Relaxed structures from a DFT study of interstitial Au in InAlP2 (P-4m2)

They can include metastable forms and reference structures, such as a clean host or a free molecule. Learned potentials proposed many of the starting structures, and made any amorphous part.

A periodic cell (Al12AuIn12P24, atomic moments summing to 0.5 μB), relaxed in r2SCAN:
49
Lattice="-4.0164 -8.0328 -5.6938 4.0164 -8.0328 5.6938 -8.0328 4.0164 5.6938" pbc="T T T"
In -4.011 -8.008 -5.66
Al -6.057 -6.007 -2.856
Al -2.031 -6.013 -2.785
P -2.036 -8.147 -1.629
P -6.052 -8.022 -1.585
P -6.082 -3.998 -1.563
P -2.037 -3.865 -1.639
P -1.992 -12.051 -1.516
In -4.077 -8.059 -0.007
Au -2.044 -5.966 -0.021
In -8.069 -3.99 0.022
In -4.092 -3.937 -0.016
In -0.002 -12.029 0.057
P -8.078 -6.032 1.526
P -4.048 -1.965 1.549
P -0.036 -2.002 1.547
P -0.017 -14.043 1.588
P -4.029 -10.038 1.557
P -0.025 -9.996 1.565
P -4.152 -6.003 1.612
P 0.099 -5.997 1.627
P -8.068 -1.979 1.568
Al -10.072 -6.126 2.796
Al -2.028 -6.007 2.816
Al -6.057 -1.984 2.835
Al -2.036 -1.998 2.829
Al -6.028 -10.023 2.854
Al -2.03 -10.016 2.852
Al -6.147 -6.014 2.904
P -6.045 -12.027 4.147
P -2.038 -8.009 4.13
P -6.044 -3.981 4.138
P -2.017 -4 4.11
P -6.027 0.022 4.117
P -6.06 -8.026 4.167
P 2.02 -7.992 4.176
In -4.039 -8.005 5.702
In -0.025 -7.998 5.675
In -8.03 -4.013 5.692
In -4.015 -3.987 5.663
In -0.017 -4.001 5.677
In -4.021 0.005 5.673
In -8.013 0.058 5.67
P -4.018 -5.974 7.222
P -0.028 -5.999 7.235
P -3.991 -1.991 7.232
Al -2.025 -5.992 8.536
Al -6.026 -5.881 8.486
Al -5.932 -1.989 8.599

A periodic cell (Al12AuIn12P24, charge -1), relaxed in r2SCAN:
49
Lattice="-4.0164 -8.0328 -5.6938 4.0164 -8.0328 5.6938 -8.0328 4.0164 5.6938" pbc="T T T"
Al -2.225 -10.085 -2.756
Al -6.028 -6.079 -2.788
P -6.039 -8.233 -1.658
P -2.006 -4.055 -1.596
P -2.052 -12.109 -1.513
P -2.055 -8.038 -1.546
In -4.026 -8.016 0.032
In -8.073 -4.072 -0.006
In -4.005 -4.101 -0.023
In -0.002 -0.044 0.008
In -4.002 -12.085 0.095
Au -6.054 -6.06 0.052
P -0.022 -14.084 1.538
P 0.032 -10.04 1.491
P 0.108 -6.071 1.516
P -4.069 -2.107 1.522
P -0.091 -2.087 1.506
P -8.066 -2.033 1.505
P -4.01 -10.028 1.556
P -8.324 -6.061 1.666
P -3.74 -6.042 1.692
Al -6.031 -6.063 2.648
Al -6.013 -10.072 2.833
Al -1.974 -9.964 2.763
Al -2.073 -2.179 2.774
Al -6.061 -2.061 2.801
Al -10.06 -2.045 2.812
Al -1.786 -6.062 2.939
P -2.018 -11.952 4.014
P -6.025 -4.081 4.048
P -6.049 -12.093 4.111
P 2.019 -8.071 4.133
P -6.034 -8.038 4.068
P -6.034 -0.057 4.092
P -1.937 -8.07 4.173
P -1.947 -4.068 4.192
In -4.022 -8.063 5.625
In -4.033 -4.065 5.633
In -8.012 -4.04 5.615
In -8.023 -0.059 5.649
In -8.021 -8.054 5.66
In 0.043 -8.099 5.737
In -4.053 -0.028 5.697
P -4.025 -6.065 7.203
P -3.987 -2.063 7.219
P 0.001 -6.088 7.282
Al -6.017 -6.054 8.514
Al -2.03 -6.075 8.519
Al -5.97 -2.044 8.533

A periodic cell (Al12AuIn12P24, charge +1), relaxed in r2SCAN with forces of up to 0.15 eV/Å left:
49
Lattice="-4.0164 -8.0328 -5.6938 4.0164 -8.0328 5.6938 -8.0328 4.0164 5.6938" pbc="T T T"
Al -2.011 -10.037 -2.841
Al -6.086 -6.036 -2.825
Al -2 -6.027 -2.8
P -2.04 -12.053 -1.567
P -6.017 -8.04 -1.552
P -5.997 -4.014 -1.569
P -2.008 -8.043 -1.545
P -2.002 -4.011 -1.545
In -0.081 -11.985 0.002
In -8.019 -8.036 -0.005
In -4.015 -8.029 0
In -0.005 -8.024 0.001
In -7.961 -4.08 -0.001
In -4.003 -4.025 0.002
In -0.004 -4.034 0.007
In -0.07 -0.075 -0.003
P -4.013 -10.036 1.546
P -3.989 -2.011 1.536
P -0.031 -14.062 1.585
P -0.006 -10.019 1.566
P -8.033 -6.048 1.568
P -4.008 -6.028 1.552
P -0.003 -6.03 1.554
P -7.98 -2 1.598
P 0.006 -2.035 1.564
Al -6.032 -10.04 2.796
Al -2.02 -10.035 2.844
Al -6.01 -5.965 2.826
Al -2.003 -6.017 2.846
Al 1.994 -10.046 2.856
Al -5.941 -2.009 2.879
Al -2.002 -2.014 2.851
P -6.035 -12.083 4.099
P -6.036 -8.001 4.109
P -1.993 -8.03 4.128
P 1.985 -8.028 4.124
P -2.01 -4.017 4.142
P -6.021 -4.005 4.16
P -6.023 -0.012 4.162
Au -5.995 -10.045 5.697
In -3.95 -7.954 5.697
In -0.002 -8.035 5.692
In -4.004 -4.006 5.69
In -0.016 -4.007 5.695
P -0.019 -6.023 7.231
P -4.03 -2.003 7.234
P -4.031 -5.991 7.266
Al -2.01 -6.087 8.522
Al -6.028 -2.007 8.53

A periodic cell (Al12AuIn12P24, atomic moments summing to 0.5 μB), relaxed in r2SCAN with forces of up to 0.16 eV/Å left:
49
Lattice="-4.0164 -8.0328 -5.6938 4.0164 -8.0328 5.6938 -8.0328 4.0164 5.6938" pbc="T T T"
Al -6.148 -6.025 -2.972
Al -2.013 -9.992 -2.823
P -1.717 -3.99 -1.806
P -2.028 -12.017 -1.561
P -2.011 -7.971 -1.559
Au -4.036 -4.239 -1.639
P -6.051 -7.911 -1.536
In -4.03 -12.012 0
In -0.021 -12.033 -0.018
In -8.06 -7.996 0.002
In -4.036 -7.905 -0.041
In -8.025 -4.03 0.019
In -0.021 -3.98 0.137
In -3.191 -3.939 0.818
P -0.042 -14.058 1.504
P -0.026 -10.008 1.511
P -4.086 -9.944 1.453
P -8.009 -2.005 1.494
P -8.044 -6.01 1.578
P -0.003 -6.032 1.599
P -0.001 -1.922 1.593
P -4.035 -6.103 1.715
P -4.042 -1.8 1.717
Al -2.099 -9.992 2.733
Al -6.034 -10.008 2.822
Al -10.019 -2.024 2.751
Al -6.069 -6 2.905
Al -1.995 -6.047 2.924
Al 2.013 -6.003 2.857
Al -6.085 -1.946 2.899
Al -1.992 -1.886 2.922
P -2.305 -12.035 3.883
P -6.005 -12.026 4.109
P -2.025 -8.079 4.128
P -6.048 -8.026 4.149
P 2.018 -8.03 4.111
P -6.034 -3.968 4.147
P -1.993 -3.962 4.119
P -6.084 0.059 4.188
In -0.013 -8.069 5.619
In -4.023 -8.011 5.674
In -8.035 -3.969 5.685
In -3.995 -3.953 5.658
P -0.093 -6.056 7.13
P -3.995 -5.966 7.17
P -4.031 -1.974 7.239
Al -5.994 -5.952 8.43
Al -2.029 -6.006 8.521
In -3.993 -4.015 11.336

A periodic cell (Al24AuIn24P48, charge +1), relaxed in r2SCAN:
97
Lattice="0 8.0328 11.3876 8.0328 -12.0491 0 8.0328 12.0491 0" pbc="T T T"
In 8.034 -8.047 0.018
In 8.036 4.019 0.008
In 8.033 8.035 0.015
In 8.028 12.037 0.019
P 3.927 -2.047 1.47
P 8.013 -2.034 1.497
P 12.088 -2.008 1.517
P 3.972 2.04 1.5
P 12.064 2.027 1.532
P 4.016 6.03 1.544
P 12.039 6.021 1.542
P 8.028 -10.052 1.562
P 8.028 -6.048 1.576
P 8.029 1.994 1.558
P 8.026 6.023 1.558
P 8.02 10.037 1.569
Al 6.002 -6.033 2.847
Al 10.049 -6.034 2.847
Al 5.88 -2.071 2.76
Al 10.122 -2.061 2.811
Al 5.958 2.038 2.793
Al 10.075 2.045 2.83
Al 6.015 6.034 2.844
Al 10.037 6.039 2.842
Al 2.003 2.008 2.851
Al 14.051 2.009 2.854
Al 6.022 10.039 2.864
Al 10.021 10.04 2.855
Au 7.993 -0.589 3.656
P 5.727 -0.007 3.995
P 5.999 -4.019 4.126
P 10.056 -4.024 4.138
P 10.273 0.021 4.118
P 2.007 4.014 4.141
P 6.002 4.018 4.127
P 10.057 4.032 4.137
P 14.052 4.014 4.14
P 10.034 8.036 4.149
P 2.038 -0.001 4.154
P 14.052 0 4.156
P 6.019 8.033 4.152
In 8.028 4.079 5.636
In 8.03 -8.026 5.689
In 8.024 -4.003 5.653
In 4.006 4.016 5.693
In 12.057 4.022 5.696
In 4.023 8.014 5.704
In 12.038 8.017 5.695
In 8.029 8.053 5.701
In 8.048 12.056 5.681
In 3.968 -0.016 5.814
In 12.168 -0.019 5.837
In 8.254 0.078 6.129
P 8.022 -6.005 7.217
P 8.027 6.038 7.237
P 8.033 10.058 7.245
P 8.027 14.056 7.228
P 8.042 -2.081 7.33
P 4.008 2.031 7.274
P 12.059 2.038 7.28
P 8.036 2.181 7.337
P 4.008 6.013 7.252
P 12.046 6.019 7.251
P 4.018 9.997 7.292
P 12.052 10.002 7.28
Al 1.987 6.024 8.528
Al 6.02 6.029 8.532
Al 10.034 6.035 8.533
Al 14.06 6.029 8.534
Al 10.029 10.04 8.55
Al 10.011 14.056 8.541
Al 6.008 -2.017 8.593
Al 10.056 -2.038 8.606
Al 5.992 2.026 8.585
Al 10.069 2.05 8.595
Al 6.041 10.036 8.56
Al 6.048 14.07 8.557
P 6.031 0.008 9.844
P 10.025 0.012 9.827
P 1.972 4.011 9.81
P 6.014 4.034 9.85
P 14.074 4.026 9.835
P 6.019 8.027 9.834
P 10.047 8.034 9.831
P 10.032 12.049 9.832
P 6.034 12.054 9.835
P 10.054 4.05 9.863
P 2.005 8.005 9.86
P 14.058 8.02 9.852
In 3.968 3.981 11.345
In 8.031 3.925 11.366
In 12.078 4.015 11.384
In 4.015 8.037 11.385
In 8.033 8.037 11.352
In 12.047 8.047 11.384
In 4.009 12.079 11.359
In 12.04 12.061 11.378

A periodic cell (Al24AuIn24P48, charge -1), relaxed in r2SCAN:
97
Lattice="0 8.0328 11.3876 8.0328 -12.0491 0 8.0328 12.0491 0" pbc="T T T"
In 8.042 -8.031 0.014
In 4.024 -0.018 0.011
In 8.034 -0.005 0.009
In 12.035 -0.012 0.021
In 16.053 -0.008 0.007
In 8.032 8.062 0.033
P 8.024 -6.009 1.546
P 12.097 -2.057 1.504
P 3.948 -2.044 1.517
P 8 -2.025 1.536
P 3.959 2.046 1.478
P 8.001 2.04 1.511
P 12.091 2.066 1.467
P 4.013 6.03 1.534
P 8.027 6.029 1.547
P 12.033 6.036 1.544
P 8.014 -10.049 1.555
P 8.014 10.06 1.589
Al 10.077 -2.054 2.733
Al 10.077 2.066 2.714
Al 6.012 -6.012 2.835
Al 10.037 -6.008 2.837
Al 5.942 -2.024 2.792
Al 1.993 2.011 2.836
Al 5.946 2.036 2.774
Al 6.014 6.032 2.836
Al 10.032 6.026 2.848
Al 14.035 1.997 2.851
Al 6.003 10.072 2.882
Al 10.021 10.05 2.867
P 10.333 0.01 3.802
P 5.747 0.01 3.971
P 6.01 -4.005 4.127
P 10.045 -3.997 4.129
P 2.008 4.026 4.125
P 6.013 4.017 4.114
P 10.047 4.008 4.122
P 14.055 4.026 4.123
P 6.023 8.035 4.138
P 10.035 8.033 4.149
P 2.003 0.011 4.154
Au 8.033 -0.022 4.183
P 13.95 0.018 4.189
In 7.98 12.05 5.648
In 8.03 -8.019 5.677
In 8.024 -3.979 5.664
In 4.016 4.021 5.678
In 8.026 4.012 5.653
In 12.058 4.043 5.68
In 4.022 8.025 5.689
In 8.026 8.042 5.702
In 12.048 8.049 5.695
In 3.987 0.004 5.761
In 11.906 0.007 5.877
In 9.083 0.012 6.632
P 8.031 -6.005 7.211
P 4.006 6.017 7.24
P 8.029 6.023 7.225
P 12.04 6.044 7.242
P 8.034 10.058 7.237
P 8.039 14.055 7.202
P 3.998 2.032 7.252
P 12.091 2.101 7.29
P 4.053 9.967 7.3
P 12.03 10.036 7.27
P 7.982 -2.15 7.381
P 7.98 2.177 7.357
Al 1.991 6.016 8.529
Al 6.021 6.025 8.532
Al 10.029 6.045 8.54
Al 14.062 6.043 8.523
Al 6.065 14.092 8.529
Al 10.015 14.063 8.522
Al 10.045 -2.073 8.584
Al 5.987 -2.026 8.588
Al 5.99 2.049 8.561
Al 10.042 2.093 8.563
Al 6.05 10.022 8.558
Al 10.023 10.053 8.551
P 6.048 0.024 9.815
P 10.015 0.018 9.806
P 1.966 4.009 9.819
P 14.105 4.037 9.819
P 6.034 8.018 9.849
P 10.033 8.045 9.841
P 6.015 12.069 9.806
P 10.036 12.071 9.825
P 5.989 4.039 9.856
P 10.058 4.071 9.877
P 2.015 7.981 9.877
P 14.033 8.016 9.863
In 3.987 12.083 11.34
In 12.075 12.101 11.338
In 3.967 4.01 11.364
In 8.013 4.021 11.368
In 12.103 4.002 11.351
In 8.013 12.075 11.356

A periodic cell (Al24AuIn24P48, atomic moments summing to 0.5 μB), relaxed in r2SCAN:
97
Lattice="0 8.0328 11.3876 8.0328 -12.0491 0 8.0328 12.0491 0" pbc="T T T"
In 4.002 -4.01 0.001
In 12.048 -3.998 0.022
In 4.017 0.001 0.001
In 8.027 -0.006 0.009
In 12.04 -0.007 0.019
In 12.055 4.022 0.019
In 8.048 12.032 0.025
P 7.976 -9.996 1.48
P 8.032 -6.018 1.546
P 8.076 -2.031 1.522
P 4 2.029 1.531
P 8.067 2.046 1.49
P 8.023 6.033 1.547
P 7.968 9.991 1.506
P 3.998 -2.009 1.552
P 12.036 -2 1.581
P 12.039 2.006 1.56
P 4.011 6.03 1.553
P 12.044 6.037 1.557
Al 6.024 -6.016 2.844
Al 10.034 -6.018 2.846
Al 6.068 -2.049 2.776
Al 1.929 2.046 2.77
Al 14.049 2.014 2.845
Al 6.066 2.067 2.759
Al 6.02 6.035 2.846
Al 10.03 6.035 2.845
Al 9.952 10.012 2.785
Al 10.032 -1.997 2.875
Al 10.029 2.016 2.85
Al 6.011 10.044 2.862
P 6.304 0.012 3.927
P 9.721 12.055 3.943
P 6.034 -4.004 4.136
Au 3.973 -0.097 4.117
P 1.996 4.015 4.124
P 6.038 4.021 4.129
P 10.038 4.027 4.138
P 14.06 4.024 4.137
P 10.028 8.045 4.134
P 10.039 -4.015 4.15
P 10.001 0.015 4.164
P 14.065 0.007 4.153
P 6.021 8.035 4.152
In 4.016 4.037 5.649
In 8.032 -8.023 5.689
In 8.036 -4.019 5.699
In 12.036 0.003 5.67
In 8.038 4.039 5.693
In 12.05 4.031 5.685
In 4.014 8.042 5.705
In 8.031 8.042 5.697
In 12.046 8.056 5.659
In 8.045 0.005 5.825
In 8.003 12.05 5.776
In 4.893 0.019 6.567
P 8.027 -6.025 7.247
P 12.048 2.011 7.214
P 4.013 6.029 7.236
P 8.027 6.039 7.249
P 12.048 6.046 7.22
P 4.014 10.054 7.242
P 8.037 -2.049 7.294
P 8.04 2.067 7.285
P 8.023 10.028 7.275
P 8.022 14.082 7.26
P 4.003 2.199 7.38
P 12.04 9.886 7.402
Al 10.066 2.03 8.535
Al 2.005 6.031 8.54
Al 6.017 6.046 8.544
Al 10.046 6.038 8.529
Al 14.044 6.015 8.533
Al 5.998 14.061 8.529
Al 6.041 -2.081 8.631
Al 10.055 -2.013 8.558
Al 6.037 2.107 8.611
Al 6.008 10.05 8.554
Al 10.007 10.033 8.597
Al 10.008 14.087 8.577
P 6.001 0.022 9.815
P 10.038 0.018 9.819
P 10.074 4.029 9.821
P 14.019 4.006 9.816
P 2.011 8.031 9.846
P 6.021 8.045 9.843
P 6.019 12.065 9.829
P 10.056 12.069 9.833
P 1.99 4.039 9.856
P 6.048 4.085 9.901
P 10.032 8.018 9.86
P 14.071 7.972 9.894
In 8.013 0.041 11.347
In 8.088 4.014 11.38
In 4.007 12.069 11.372
In 8.042 12.087 11.358
In 7.988 16.045 11.354

A periodic cell (Al12AuIn12P24, charge +1), relaxed in r2SCAN with forces of up to 0.14 eV/Å left:
49
Lattice="-4.0164 -8.0328 -5.6938 4.0164 -8.0328 5.6938 -8.0328 4.0164 5.6938" pbc="T T T"
Al -6.03 -5.993 -2.875
Al -2.094 -10.001 -2.793
Al -2.03 -6.003 -2.846
P -6.027 -3.953 -1.615
P -1.949 -3.984 -1.586
P -2.021 -12.022 -1.543
P -6.024 -7.989 -1.535
P -2.006 -7.993 -1.539
In -4.008 -12.02 0.028
In -0.025 -12.02 0.019
In -3.982 -8.044 0.029
In -0.002 -8.002 0.022
In -8.199 -3.887 -0.023
In -3.842 -3.865 0.007
Au -6 -5.503 0.344
P -0.006 -14.036 1.55
P -4.022 -10.026 1.587
P -0.007 -10.01 1.562
P -8.11 -6.044 1.603
P -3.95 -6.04 1.642
P 0.014 -5.986 1.557
P -8.052 -1.964 1.567
P -0.028 -1.975 1.553
P -4.019 -1.945 1.59
Al -6.046 -10.024 2.842
Al -2.005 -9.934 2.847
Al -1.923 -5.952 2.915
Al 2.006 -5.996 2.86
Al -6.044 -2.021 2.851
Al -2.008 -1.969 2.871
Al -6.042 -6.037 2.96
P -6.099 -12.049 4.099
P 1.986 -8.003 4.144
P -6.034 -0.003 4.119
P -6.044 -8.053 4.175
P -2.011 -7.971 4.168
P -6.032 -4.003 4.168
P -2.001 -3.956 4.178
In -4.027 -7.994 5.703
In 0.001 -7.992 5.707
In 3.979 -8.005 5.698
In -4.018 -3.997 5.707
In -8.002 0.031 5.704
In -4.061 -0.024 5.693
P -4.026 -5.999 7.246
P -0.012 -5.998 7.252
P -4.03 -1.997 7.255
Al -6.026 -5.978 8.533
Al -2.019 -6.033 8.526

A periodic cell (Al12AuIn12P24, charge -1), relaxed in r2SCAN:
49
Lattice="-4.0164 -8.0328 -5.6938 4.0164 -8.0328 5.6938 -8.0328 4.0164 5.6938" pbc="T T T"
Al -1.996 -6.068 -2.808
Al -5.993 -6.013 -2.846
P -6.027 -8.002 -1.567
P -1.921 -12.058 -1.532
P -2.004 -8.069 -1.525
P -1.987 -4.057 -1.525
P -5.99 -4.029 -1.542
In -4.025 -8.038 -0.017
In 0.017 -4.064 0.04
In -8 -4.032 0.004
In -3.99 -4.033 0.021
In -3.864 -12.002 0.075
In 0.002 -8.028 0.059
P -8.059 -6.03 1.529
P -4.049 -6.047 1.522
P 0.059 -1.977 1.487
P 0.036 -14.065 1.56
P 0.046 -10.062 1.573
P -3.952 -9.995 1.61
P -0.063 -6.046 1.636
P -8.015 -2.091 1.612
P -3.988 -2.024 1.584
Al -6.073 -6.021 2.811
Al -1.922 -1.921 2.785
Al -1.936 -10.056 2.886
Al -5.971 -9.965 2.912
Al 1.969 -6.052 2.886
Al -10.033 -6.04 2.852
Al -6 -2.023 2.879
Al -2.135 -6.051 2.979
P -1.671 -3.895 4.012
P -5.959 -12.021 4.122
P -6.137 -4.012 4.107
P -6.026 -0.007 4.145
P -1.946 -8.106 4.204
P 2.038 -8.058 4.163
P -5.922 -7.982 4.216
In -4.057 -5.281 4.842
In -7.96 -12.024 5.655
In 0.057 -8.052 5.73
In -7.946 -8.046 5.697
In -4.031 0.009 5.692
In -3.929 -8.125 5.824
Au -2.967 -3.059 5.803
P -3.994 -6.053 7.34
P 0.03 -6.02 7.257
P -3.998 -1.809 7.446
Al -5.987 -6.061 8.573
Al -1.987 -6.014 8.55

A periodic cell (Al12AuIn12P24, charge -1), relaxed in r2SCAN:
49
Lattice="-4.0164 -8.0328 -5.6938 4.0164 -8.0328 5.6938 -8.0328 4.0164 5.6938" pbc="T T T"
Al -6.215 -6.03 -2.738
P -2.03 -12.053 -1.56
P -2.019 -8.001 -1.603
P -2.002 -4.036 -1.626
P -6.062 -8.052 -1.494
P -6.063 -3.982 -1.53
In -3.99 -4 -0.061
In -0.022 -12.056 0.001
In -4.015 -12.048 0.032
In -4.005 -8.019 -0.005
In -8.047 -3.978 0.028
In -0.021 0.005 0.011
In -8.015 -8.032 0.113
P -0.023 -10.026 1.526
P -3.978 -5.98 1.508
P -0.005 -6.02 1.526
P -3.92 -2.015 1.535
P 0.024 -2.019 1.548
P -4.043 -10.028 1.571
P -8.031 -5.971 1.57
P -0.262 -14.057 1.673
P -7.786 -1.992 1.688
Al -10.046 -2.006 2.68
Al 1.987 -10.05 2.815
Al -2.021 -10.039 2.827
Al -1.996 -6.014 2.84
Al 1.99 -6.032 2.843
Al -5.99 -5.883 2.769
Al -10.032 -6.017 2.853
Al -5.827 -2.008 2.947
Al -1.961 -2.004 2.86
Al -6.03 -10.05 2.96
P -6.036 -12.236 4.039
P -6.033 -7.858 4.018
P -1.999 -8.034 4.115
P 2.006 -8.048 4.11
P -5.959 -4.004 4.192
P -1.996 -4.015 4.153
P -5.961 -0.025 4.209
In -8.039 -4.006 5.647
Au -6.042 -10.034 5.723
In -4.011 -8.064 5.668
In 0.017 -8.051 5.668
In -8.043 -0.001 5.654
In -3.973 -4.034 5.754
P -4.057 -6.082 7.224
P -0.07 -6.064 7.22
P -4.007 -2.029 7.309
Al -2.06 -6.178 8.477

A periodic cell (Al12AuIn12P24, charge -1), relaxed in r2SCAN:
49
Lattice="-4.0164 -8.0328 -5.6938 4.0164 -8.0328 5.6938 -8.0328 4.0164 5.6938" pbc="T T T"
Al -2.067 -10.053 -2.891
Al -5.974 -6.064 -2.826
P -2.169 -12.078 -1.705
P -6.051 -8.058 -1.559
P -2 -4.008 -1.568
P -2.032 -8.073 -1.55
P -6.056 -4.146 -1.487
In -4.042 -8.043 -0.002
In -8.079 -4.022 -0.001
In -4.021 -3.982 -0.024
In -0.458 -12.092 0.185
P 0.449 -9.99 1.358
P -4.234 -10.062 1.487
P -8.088 -6.035 1.54
P -4.099 -6.018 1.522
P -0.1 -6.033 1.504
P -8.039 -2.008 1.544
P -0.046 -2.007 1.509
P -4.032 -1.947 1.489
P 0.052 -14.139 1.599
Al -2.189 -11.108 2.102
Al 1.906 -6.044 2.776
Al -2.11 -5.918 2.821
Al -6.011 -1.976 2.793
Al -2.05 -1.958 2.798
Al -6.147 -10.005 2.866
Au -1.03 -9.094 2.924
Al -6.093 -6.067 2.853
Al -10.011 -2.034 2.865
P -6.021 -3.99 4.044
P -6.053 -12.037 4.127
P -2.143 -3.931 4.059
P -6.022 0.006 4.12
P -6.27 -8.036 4.209
P 1.982 -7.978 4.174
P -2.132 -7.657 4.366
In -8 -3.98 5.596
In -0.145 -4.006 5.568
In -4.233 -8.025 5.711
In -0.038 -7.901 5.748
In -4.082 -4.026 5.683
In -8.032 -0.003 5.679
In -4.033 -0.016 5.689
P -4.11 -2.023 7.227
P -3.921 -6.009 7.253
P 0.061 -5.91 7.275
Al -1.94 -6.013 8.528
Al -5.851 -5.965 8.591
In -4.02 -4.009 11.379

A periodic cell (Al12AuIn12P24, atomic moments summing to 0.4 μB), relaxed in r2SCAN with forces of up to 0.23 eV/Å left:
49
Lattice="-4.0164 -8.0328 -5.6938 4.0164 -8.0328 5.6938 -8.0328 4.0164 5.6938" pbc="T T T"
Al -2.084 -10.071 -2.867
Al -2.155 -5.956 -2.908
Al -6.081 -6.042 -2.843
P -2.189 -8.1 -1.568
P -2.087 -3.999 -1.556
P -2.049 -12.043 -1.544
P -6.059 -8.037 -1.542
P -6.071 -4.049 -1.537
In -0.039 -12.103 -0.035
In -4.034 -12.039 0.015
In -8.05 -7.964 0.023
In -8.092 -3.992 -0.02
In -4.065 -4.011 0.012
In -0.043 -0.076 0.001
In -4.1 -8.029 0.068
In -0.039 -8.145 0.324
P -8.07 -1.919 1.409
P -0.101 -14.1 1.501
P -0.042 -2.095 1.505
P -3.996 -1.997 1.537
P -0.05 -10.197 1.643
P -4.061 -10.049 1.586
P -8.072 -5.966 1.582
P -4.041 -6.01 1.571
P -0.029 -6.005 1.651
Al -5.963 -1.926 2.825
Al -2.081 -10.072 2.899
Al -6.064 -10.034 2.869
Al 1.98 -10.036 2.885
Al -6.046 -6.019 2.855
Al -2.05 -6.002 2.888
Al 1.992 -6.011 2.89
Al -2.004 -2.014 2.855
Au -8.085 -2.852 3.764
P -6.085 -12.039 4.137
P -6.069 -8.022 4.126
P -2.025 -8.031 4.132
P 1.972 -8.03 4.139
P -6.012 0.049 4.145
P -5.93 -4.066 4.18
P -2.035 -3.999 4.177
In -4.053 -7.903 5.637
In -8.066 -0.122 5.624
In -0.025 -8.019 5.695
In -3.987 -3.956 5.784
P -0.044 -6.019 7.246
P -4.053 -5.989 7.279
P -4.049 -1.94 7.278
Al -2.034 -5.999 8.549

A periodic cell (Al12AuIn12P24, charge +2, net moment 1 μB), relaxed in HSE06 with forces of up to 0.11 eV/Å left:
49
Lattice="-4.0164 -8.0328 -5.6938 4.0164 -8.0328 5.6938 -8.0328 4.0164 5.6938" pbc="T T T"
Al -5.957 -6.093 -2.861
Al -2.046 -10.019 -2.771
Al -2.063 -6 -2.757
P -5.865 -3.999 -1.592
P -2.023 -12.037 -1.523
P -6.037 -8.026 -1.514
P -2.024 -8.01 -1.505
P -2.087 -3.982 -1.495
In -0.029 -12.008 0.014
In -8.065 -7.97 -0.019
In -4.028 -8.034 0.025
In -0.014 -8.001 0.028
In -0.061 -4.016 0.053
In -0.089 -0.025 0.137
In -3.971 -4.031 0.201
In -7.813 -3.941 0.464
P 0.026 -14.019 1.542
P -4.035 -10.051 1.559
P 0 -10.011 1.552
P -4.041 -6.076 1.623
P -0.026 -6.015 1.582
P -4.039 -1.97 1.628
P -0.021 -2.033 1.614
P -8.044 -6.081 1.665
P -8.051 -1.836 1.677
Al -6.098 -9.955 2.771
Al -1.997 -9.987 2.828
Al 1.966 -10.017 2.889
Al -6.025 -6.032 2.936
Al -2.014 -6.012 2.882
Al 1.985 -5.988 2.86
Al -6.026 -1.969 2.943
Al -2.022 -2.003 2.906
Au -4.137 -12.574 3.61
P -6.384 -12.013 3.968
P -6.057 -8.048 4.18
P -2.013 -8.021 4.16
P 2.021 -8.004 4.157
P -6.054 -3.999 4.169
P -2.043 -4.012 4.17
P -6.091 0.033 4.199
In 0.006 -8.117 5.66
In -4.029 -8.004 5.657
In -4.048 -3.966 5.697
In -0.024 -4.006 5.671
P -0.011 -6.054 7.197
P -4.11 -5.999 7.21
P -4.085 -1.943 7.202
Al -2.118 -6.142 8.456

A periodic cell (Al12AuIn12P24, charge +1), relaxed in HSE06:
49
Lattice="-4.0164 -8.0328 -5.6938 4.0164 -8.0328 5.6938 -8.0328 4.0164 5.6938" pbc="T T T"
Al -6.168 -6.035 -2.973
Al -1.993 -10.003 -2.809
Au -4.043 -4.569 -2.06
P -6.049 -7.94 -1.558
P -1.776 -3.959 -1.565
P -2.018 -12.014 -1.545
P -1.989 -7.989 -1.536
In -4.029 -11.979 -0.013
In -8.028 -7.998 0.013
In 0.012 -8.017 0.018
In -4.03 -7.927 -0.049
In -8.05 -4.015 0.093
In 0.107 -4.009 0.165
In -3.806 -3.886 0.417
P -0.014 -14.065 1.487
P -0.005 -10.036 1.55
P -4.07 -9.941 1.475
P -7.987 -1.953 1.524
P -8.025 -6.02 1.591
P -4.008 -6.033 1.636
P 0.009 -6.048 1.605
P 0.011 -1.947 1.601
P -4.017 -1.801 1.657
Al -6.024 -9.993 2.839
Al -2.08 -9.984 2.761
Al -9.955 -2.022 2.815
Al -6.035 -5.98 2.9
Al -1.991 -6.001 2.903
Al -6.053 -1.948 2.916
Al -1.984 -1.93 2.91
P -2.288 -12.019 3.968
P -5.976 -12.006 4.142
P -6.022 -8 4.148
P -2.037 -8.033 4.118
P 2.026 -8.004 4.139
P -2.015 -3.964 4.139
P -6.02 -3.966 4.17
P -6.039 0.065 4.184
In -0.02 -7.995 5.606
In -8.034 -8.008 5.664
In -4.017 -7.978 5.683
In -4.003 -3.962 5.701
P -0.104 -6.008 7.135
P -4.011 -5.976 7.221
P -4.016 -1.966 7.248
Al -5.997 -5.968 8.518
Al -2.028 -5.979 8.54
Al -6.001 -1.974 8.561
In -3.982 -4.064 11.335
